Y-Ir-Pd compound Y3Ir2Pd (space group P4/mmm, No. 123)
functional: LDA
remark: doubtful
near-Fermi-level density of states (DOS, window half-width ≈ 0.2 eV): 0.467 states/eV per atom

cesium tantalum oxide CsTaO3 (space group Cmmm, No. 65)
functional: PBEsol
remark: without LO-TO splitting
maximum zone-center phonon frequency (no LO-TO splitting): 691 cm^-1

potassium rubidium copper phosphide KRb2Cu3P2 (space group R-3m, No. 166)
functional: PBEsol
E_f: -0.27 eV/atom

stannite Cu2HgSnTe4
functional: MACE-MPA-0 (machine-learned potential)
atomic volume: 31.3 Å^3/atom

nickel antimonide Ni5Sb (space group Cmmm, No. 65)
functional: PBEsol
Debye temperature ΘD from the average sound velocity: 409.5 K

copper germanide Cu5Ge (space group R32, No. 155)
functional: r²SCAN-L
E_f: 0.03 eV/atom

Cd-Zr-Zn compound CdZrZn2 (space group P4/mmm, No. 123)
functional: r²SCAN
density ρ: 7.755 g/cc
mean nearest-neighbour (NN) spacing: 2.866 angstrom
lattice parameter a: 3.088 angstrom
c-axis length: 7.508 angstrom
mean distance between the cadmium site and the 12 closest atoms: 2.931 angstrom

indium gallium aluminum antimonide InGaAlSb3 (space group Cc, No. 9)
functional: LDA
atomic volume: 29.8 Å^3/atom

MgBiS2Br (space group C2/m, No. 12)
functional: MS-B86bl
CBM effective mass: 0.44 m0

HfZrO4 (space group Pmn21), -3% uniaxial strain along [100]
functional: DD-r²SCANH
calculated smallest valence-to-conduction band gap at the same k-point: 4.785 eV

AsSb3Se4Te2 (space group R3m, No. 160)
functional: rVV10
atomic volume: 28.9 Å^3/atom

sodium bismuth tin oxide NaBiSn2O6 (space group Imm2, No. 44)
functional: SCAN+rVV10
calculated band gap: 2.85 eV

MnTeF (space group P3m1, No. 156)
functional: HSE06
remark: not the ground state
near-Fermi-level density of states (DOS, window half-width ≈ 0.2 eV): 0.176 states/eV per atom
DOS spin polarization near EF: 4.89 %
largest on-site spin moment: 4.336 μB

K2NiF4-type Rb2ZnF4
functional: LDA
remark: without LO-TO splitting
maximum zone-center phonon frequency (no LO-TO splitting): 410 cm^-1

Sr3AsFBr2 (space group P4/mmm, No. 123)
functional: PET-MAD-S 1.6 (machine-learned potential)
E_f: -2.38 eV/atom

yttrium copper silicide YCuSi (space group P4/nmm, No. 129)
functional: r²SCAN+rVV10
E_f: -0.70 eV/atom

Rb2Cu2SeTe (space group P-6m2)
functional: r²SCAN
E_f: -0.72 eV/atom

In2GaAlSb4 (space group P-4m2)
functional: mTASK
CBM effective mass: 0.05 m0

magnesium cadmium mercury selenide MgCd2HgSe4 (space group I-42m, No. 121), +1.2% (001) biaxial strain
functional: HSE06
calculated band gap: 1.48 eV

Ba4PI4Br (space group C2/m), -1.6% biaxial strain in the (100) plane
functional: r²SCAN
static k value: 8.2

scandium sulfide Sc2S3 (space group C2/m, No. 12)
functional: r²SCAN
lowest Γ-point phonon frequency excluding acoustic modes (imaginary reported as negative): 83.35 cm^-1
ε∞ (isotropic average): 7.153
direction-averaged n(0): 2.675

BeZn3S2Se2 (space group Cmm2, No. 35), +1% (001) biaxial strain
functional: PBEsol
atomic volume: 19.5 Å^3/atom

MnPd5 (space group P-62m), +2.25% shear strain between [1-100] and [11-20]
functional: PBEsol
remark: not the ground state
near-Fermi-level density of states (DOS, window half-width ≈ 0.2 eV): 1.313 states/eV per atom
DOS spin polarization near EF: 19.96 %
largest on-site spin moment: 3.947 μB
strain energy Es: 1.038 meV/atom
shear stress: 1.064 GPa

In3AlSbAs3 (space group Pmm2, No. 25), at the lattice parameters of In3AlSbP3
functional: r²SCAN
mean nearest-neighbour (NN) spacing: 2.514 angstrom
mean distance between the arsenic site and the 4 closest atoms: 2.558 angstrom

ScBiSb2Se2Te4 (space group Pm, No. 6), +1% (010) biaxial strain
functional: r²SCAN+D3(BJ)
lowest Γ-point phonon frequency excluding acoustic modes (imaginary reported as negative): 38.28 cm^-1

LiCaIrH6 (space group F-43m)
functional: r²SCAN+SOC
atomic volume: 9.6 Å^3/atom

Hf-Zr-Mo-Rh compound HfZrMoRh (space group P4mm, No. 99)
functional: HSE06
bulk modulus B: 176 GPa

Ga3AlAs2Sb2 (space group R3m), +2% uniaxial strain along [1-100], other dimensions held
functional: PBEsol
strain energy Es: 3.075 meV/atom
uniaxial stress σ (positive in tension): 1.950 GPa

NbW3CN3 (space group Amm2, No. 38)
functional: r²SCAN+SOC
atomic volume: 10.4 Å^3/atom

Mg2Zn3S2Te3 (space group R3m, No. 160)
functional: PBEsol
calculated band gap: 0.64 eV

ZnCd2HgS3Se (space group Pm)
functional: r²SCAN+D4
E_f: -0.70 eV/atom

Mg-Hf-Co-Ga compound MgHfCoGa (space group F-43m, No. 216), at the lattice parameters of MgHfRhGa
functional: PBEsol+DMFT
largest paramagnetic-state d-shell local moment at long times: 0.740 μB
largest instantaneous d-shell moment m_inst: 1.557 μB
mass enhancement factor: 2.187